First-principles data

Cp/Mo(110), slab area 1.12 × 10⁻¹⁴ cm² per cell
functional: RPBE//rev-vdW-DF2
remark: not checked against measurements; at best metastable in rev-vdW-DF2; a forced packing, past saturation
average formation energy per adsorbate with respect to CH₄ and H₂ gases, 4.5 adsorbates/nm²: 6.63 eV

CHC adsorbed on Ru(0001), slab area 1.02 × 10⁻¹⁴ cm² per cell
functional: rev-vdW-DF2
average formation energy per adsorbate with respect to CH₄ and H₂ gases, 7.9 adsorbates/nm²: 2.61 eV